Computed values

Within rVV10, monoclinic AsFCl2 in Cm is found to have a shortest distance from Cl to its first shell of neighbours of 2.251 Å and a longest distance from Cl to its first shell of neighbours of 2.251 Å.